Simulation summary

gaseous Mo(NtBu)F⁻ (triplet, anion of: (tert-butylimido)fluoromolybdenum) was studied in ωB97X-D3(BJ), where its Hirshfeld charge q(Mo) equals -0.06 e, its tert-butylimide ligand charge (Hirshfeld) equals -0.52 e, its Hirshfeld charge q(F) equals -0.42 e, its net Hirshfeld spin population at the Mo site equals 2.12, its Hirshfeld fragment spin of the tert-butylimide ligand equals -0.13 and its net Hirshfeld spin population at the F site equals 0.01. Within ωB97X-D3(BJ), gaseous Mo(CO)2(NH3)⁻ (doublet, anion of: amminedicarbonylmolybdenum) is found to have a Hirshfeld charge q(Mo) of -0.24 e, a stockholder (Hirshfeld) charge on each carbon monoxide ligand of -0.45 e, an ammine ligand charge (Hirshfeld) of 0.14 e, a net Hirshfeld spin population at the Mo site of 0.86, a Hirshfeld spin density on each carbonyl ligand of 0.01 and a Hirshfeld spin population on coordinated ammonia of 0.12. gaseous MoCl3(PMe3) (name: trichloro(trimethylphosphine)molybdenum) was studied in ωB97X-D3(BJ) (remark: a ground state's spin is unsure), where its Hirshfeld charge q(Mo) equals 0.46 e, its Hirshfeld net atomic charge on each chlorine equals -0.28 e, its Hirshfeld charge on the trimethylphosphine ligand equals 0.40 e, its net Hirshfeld spin population at the Mo site equals 2.41, its minimum stockholder (Hirshfeld) spin population at an individual Cl atom equals 0.13 and its maximum Hirshfeld spin population on a single Cl atom equals 0.17. Within ωB97X-D3(BJ), gaseous Mo(CO) (name: carbonylmolybdenum) is found to have a Hirshfeld charge q(Mo) of 0.24 e, a sum of Hirshfeld atomic charges over the CO ligand of -0.24 e, a net Hirshfeld spin population at the Mo site of 3.95 and a Hirshfeld spin population on the carbonyl ligand of 0.05. gaseous Mo(NtBu) (name: (tert-butylimido)molybdenum) was studied in ωB97X-D3(BJ) (remark: a ground state's spin is unsure), where its Hirshfeld charge q(Mo) equals 0.13 e, its tert-butylimide ligand charge (Hirshfeld) equals -0.13 e, its net Hirshfeld spin population at the Mo site equals 2.15 and its Hirshfeld fragment spin of the tert-butylimide ligand equals -0.14. gaseous Mo(O)HCl⁻ (doublet, anion of: chlorohydridooxomolybdenum) was studied in ωB97X-D3(BJ), where its Hirshfeld charge q(Mo) equals 0.09 e, its Hirshfeld charge q(O) equals -0.45 e, its Hirshfeld charge q(H) equals -0.23 e, its Hirshfeld charge q(Cl) equals -0.41 e, its net Hirshfeld spin population at the Mo site equals 0.97 and its net Hirshfeld spin population at the O site equals -0.03. gaseous Mo(OAc)3⁻ (quintet, anion of: tris(acetato)molybdenum) was studied in ωB97X-D3(BJ), where its Hirshfeld charge q(Mo) equals 0.51 e, its least positive Hirshfeld charge on one acetato ligand equals -0.54 e, its most positive Hirshfeld charge on one acetato ligand equals -0.43 e, its net Hirshfeld spin population at the Mo site equals 3.57, its lowest Hirshfeld spin population on one acetato ligand equals 0.14 and its highest Hirshfeld spin population on one acetato ligand equals 0.15. Within ωB97X-D3(BJ), gaseous MoCl5(NHtBu) (name: (tert-butylamido)pentachloromolybdenum) (remark: the neutral has a lower form) is found to have a Hirshfeld charge q(Mo) of 0.72 e, a Hirshfeld q_min(Cl) of -0.20 e, a most positive Hirshfeld charge on a single Cl atom of -0.11 e and a Hirshfeld charge on the tert-butylamido ligand of 0.10 e. Within ωB97X-D3(BJ), gaseous MoBr2 (name: molybdenum dibromide) is found to have a Hirshfeld charge q(Mo) of 0.45 e, a Hirshfeld net atomic charge on each bromine of -0.23 e, a net Hirshfeld spin population at the Mo site of 3.75 and a Hirshfeld spin on each Br of 0.12. Within ωB97X-D3(BJ), gaseous MoO(OEt)⁻ (triplet, anion of: ethoxooxomolybdenum) is found to have a Hirshfeld charge q(Mo) of -0.09 e, a Hirshfeld charge on the terminal O atom bonded to the central Mo of -0.52 e, a Hirshfeld partial charge of the ethoxo group of -0.39 e, a net Hirshfeld spin population at the Mo site of 2.00, a spin population (Hirshfeld) of the terminal oxygen attached to the central molybdenum of -0.04 and a Hirshfeld ρ_spin(OEt) of 0.03. Within ωB97X-D3(BJ), gaseous MoCpBr⁻ (doublet, anion of: bromo(cyclopentadienyl)molybdenum) is found to have a Hirshfeld charge q(Mo) of 0.07 e, a Hirshfeld partial charge on the cyclopentadienyl (Cp) ligand of -0.63 e, a Hirshfeld charge q(Br) of -0.43 e, a net Hirshfeld spin population at the Mo site of 0.85, a Hirshfeld spin population on the Cp ligand of 0.14 and a net Hirshfeld spin population at the Br site of 0.00. gaseous MoF4(NH2)⁺ (singlet, cation of: amidotetrafluoromolybdenum) was studied in ωB97X-D3(BJ), where its Hirshfeld charge q(Mo) equals 1.27 e, its Hirshfeld net atomic charge on each fluorine equals -0.11 e and its q_Hirshfeld(NH2 ligand) equals 0.18 e. gaseous MoSCl⁺ (triplet, cation of: chlorosulfidomolybdenum) was studied in ωB97X-D3(BJ), where its Hirshfeld charge q(Mo) equals 0.92 e, its Hirshfeld charge q(S) equals 0.11 e, its Hirshfeld charge q(Cl) equals -0.03 e, its net Hirshfeld spin population at the Mo site equals 2.13, its net Hirshfeld spin population at the S site equals -0.24 and its net Hirshfeld spin population at the Cl site equals 0.12. gaseous MoO2Cl(OMe) (name: chloro(methoxo)dioxomolybdenum) was studied in ωB97X-D3(BJ), where its Hirshfeld charge q(Mo) equals 0.95 e, its charge from Hirshfeld population analysis on each terminal O bound to the central Mo equals -0.34 e, its Hirshfeld charge q(Cl) equals -0.19 e and its methoxy group Hirshfeld charge q(OMe) equals -0.10 e. gaseous MoBr2(CO)2 (name: dibromodicarbonylmolybdenum) was studied in ωB97X-D3(BJ), where its Hirshfeld charge q(Mo) equals 0.46 e, its Hirshfeld net atomic charge on each bromine equals -0.20 e, its stockholder (Hirshfeld) charge on each carbon monoxide ligand equals -0.03 e, its net Hirshfeld spin population at the Mo site equals 1.26, its Hirshfeld spin on each Br equals 0.18 and its Hirshfeld spin density on each carbonyl ligand equals 0.18. Within ωB97X-D3(BJ), gaseous MoMe(CO)⁻ (quintet, anion of: carbonyl(methyl)molybdenum) (remark: a ground state's spin is unsure) is found to have a Hirshfeld charge q(Mo) of 0.03 e, a sum of Hirshfeld atomic charges over the CH3 ligand of -0.48 e, a sum of Hirshfeld atomic charges over the CO ligand of -0.54 e, a net Hirshfeld spin population at the Mo site of 3.85, a Hirshfeld spin on the Me ligand of 0.11 and a Hirshfeld spin population on the carbonyl ligand of 0.04. gaseous MoO2Cl2 (name: dichlorodioxomolybdenum) was studied in ωB97X-D3(BJ), where its Hirshfeld charge q(Mo) equals 0.89 e, its Hirshfeld net atomic charge on each oxygen equals -0.30 e and its Hirshfeld net atomic charge on each chlorine equals -0.15 e. Within ωB97X-D3(BJ), gaseous Mo(CO)(PMe3)⁺ (sextet, cation of: carbonyl(trimethylphosphine)molybdenum) is found to have a Hirshfeld charge q(Mo) of 0.40 e, a sum of Hirshfeld atomic charges over the CO ligand of 0.16 e, a Hirshfeld charge on the trimethylphosphine ligand of 0.45 e, a net Hirshfeld spin population at the Mo site of 4.62, a Hirshfeld spin population on the carbonyl ligand of 0.24 and a Hirshfeld spin density on the trimethylphosphine ligand of 0.15. gaseous Mo(EtCp)(CO)2(NO)⁻ (doublet, anion of: dicarbonyl(ethylcyclopentadienyl)(nitrosyl)molybdenum) was studied in ωB97X-D3(BJ), where its Hirshfeld charge q(Mo) equals 0.32 e, its Hirshfeld group charge of the ethyl-substituted Cp ligand equals -0.35 e, its stockholder (Hirshfeld) charge on each carbon monoxide ligand equals -0.29 e, its Hirshfeld charge on the nitrosyl ligand equals -0.39 e, its net Hirshfeld spin population at the Mo site equals -0.05 and its Hirshfeld spin population on the ethylcyclopentadienyl ligand equals 0.04. gaseous Mo(OH)3⁻ (triplet, anion of: trihydroxomolybdenum) was studied in ωB97X-D3(BJ), where its Hirshfeld charge q(Mo) equals 0.08 e, its Hirshfeld charge per hydroxo ligand equals -0.36 e, its net Hirshfeld spin population at the Mo site equals 1.88 and its sum of the O and H Hirshfeld spin populations in each hydroxo ligand equals 0.04. gaseous Mo(PhEt)2 (name: bis(ethylbenzene)molybdenum) was studied in ωB97X-D3(BJ), where its Hirshfeld charge q(Mo) equals 0.24 e and its Hirshfeld charge on each ethylbenzene ligand equals -0.12 e. gaseous MoCp2H2⁻ (doublet, anion of: bis(cyclopentadienyl)dihydridomolybdenum) was studied in ωB97X-D3(BJ) (remark: the ion is at best metastable), where its Hirshfeld charge q(Mo) equals 0.32 e, its least positive Hirshfeld charge on one cyclopentadienyl ligand equals -0.55 e, its most positive Hirshfeld charge on one cyclopentadienyl ligand equals -0.43 e, its charge from Hirshfeld population analysis on each terminal H bound to the central Mo equals -0.17 e, its net Hirshfeld spin population at the Mo site equals 0.67 and its lowest Hirshfeld spin population on one cyclopentadienyl ligand equals 0.08. Within ωB97X-D3(BJ), gaseous MoO3 (name: molybdenum trioxide) is found to have a Hirshfeld charge q(Mo) of 1.13 e and a Hirshfeld net atomic charge on each oxygen of -0.38 e. Within ωB97X-D3(BJ), gaseous Mo(C6H6)(CO)3⁻ (doublet, anion of: (benzene)tricarbonylmolybdenum) is found to have a Hirshfeld charge q(Mo) of 0.28 e, a Hirshfeld charge on the benzene ligand of -0.45 e, a min. signed Hirshfeld charge on one CO ligand of -0.28 e, a most positive carbonyl ligand charge (Hirshfeld) of -0.26 e, a net Hirshfeld spin population at the Mo site of 0.07 and a Hirshfeld spin population on the benzene ligand of 0.87. Within ωB97X-D3(BJ), gaseous MoCl4Br⁺ (singlet, cation of: bromotetrachloromolybdenum) is found to have a Hirshfeld charge q(Mo) of 0.75 e, a Hirshfeld net atomic charge on each chlorine of 0.01 e and a Hirshfeld charge q(Br) of 0.20 e. Within ωB97X-D3(BJ), gaseous Mo(OMe)4⁺ (doublet, cation of: tetramethoxomolybdenum) is found to have a Hirshfeld charge q(Mo) of 1.03 e, a least positive Hirshfeld partial charge on a methoxide ligand of -0.03 e, a max. Hirshfeld charge per OMe ligand of 0.01 e, a net Hirshfeld spin population at the Mo site of 0.77, a min. Hirshfeld spin population of one OCH3 group of 0.04 and a maximum Hirshfeld spin population on a single methoxide ligand of 0.09. gaseous MoCl4(OH)⁻ (triplet, anion of: tetrachloro(hydroxo)molybdenum) was studied in ωB97X-D3(BJ), where its Hirshfeld charge q(Mo) equals 0.56 e, its Hirshfeld q_min(Cl) equals -0.41 e, its most positive Hirshfeld charge on a single Cl atom equals -0.28 e, its Hirshfeld (stockholder) charge of coordinated OH equals -0.20 e, its net Hirshfeld spin population at the Mo site equals 1.65 and its minimum stockholder (Hirshfeld) spin population at an individual Cl atom equals 0.06. Within ωB97X-D3(BJ), gaseous MoF4Cl (name: chlorotetrafluoromolybdenum) is found to have a Hirshfeld charge q(Mo) of 0.98 e, a Hirshfeld q_min(F) of -0.27 e, a most positive Hirshfeld charge on a single F atom of -0.17 e, a Hirshfeld charge q(Cl) of -0.10 e, a net Hirshfeld spin population at the Mo site of 0.77 and a minimum stockholder (Hirshfeld) spin population at an individual F atom of 0.00. gaseous Mo(C2Me2)(CO)4⁺ (doublet, cation of: (2-butyne)tetracarbonylmolybdenum) was studied in ωB97X-D3(BJ), where its Hirshfeld charge q(Mo) equals 0.43 e, its Hirshfeld charge on the 2-butyne ligand equals 0.15 e, its min. signed Hirshfeld charge on one CO ligand equals 0.09 e, its most positive carbonyl ligand charge (Hirshfeld) equals 0.12 e, its net Hirshfeld spin population at the Mo site equals 0.59 and its Hirshfeld spin population on the 2-butyne ligand equals 0.04. gaseous Mo(EtCp)2H⁻ (singlet, anion of: bis(ethylcyclopentadienyl)hydridomolybdenum) was studied in ωB97X-D3(BJ), where its Hirshfeld charge q(Mo) equals 0.28 e, its Hirshfeld charge on each ethylcyclopentadienyl ligand equals -0.58 e and its Hirshfeld charge on the terminal H atom bonded to the central Mo equals -0.12 e. gaseous Mo(CO)4(NH3)⁺ (doublet, cation of: amminetetracarbonylmolybdenum) was studied in ωB97X-D3(BJ), where its Hirshfeld charge q(Mo) equals 0.45 e, its min. signed Hirshfeld charge on one CO ligand equals 0.05 e, its most positive carbonyl ligand charge (Hirshfeld) equals 0.08 e, its ammine ligand charge (Hirshfeld) equals 0.31 e, its net Hirshfeld spin population at the Mo site equals 0.73 and its minimum stockholder (Hirshfeld) spin population summed over C and O of one carbonyl ligand equals 0.01. gaseous Mo(CO)3⁺ (doublet, cation of: tricarbonylmolybdenum) was studied in ωB97X-D3(BJ), where its Hirshfeld charge q(Mo) equals 0.77 e, its min. signed Hirshfeld charge on one CO ligand equals 0.05 e, its most positive carbonyl ligand charge (Hirshfeld) equals 0.09 e, its net Hirshfeld spin population at the Mo site equals 0.78, its minimum stockholder (Hirshfeld) spin population summed over C and O of one carbonyl ligand equals 0.05 and its maximum net Hirshfeld spin population (α − β) on one metal-bound CO equals 0.08.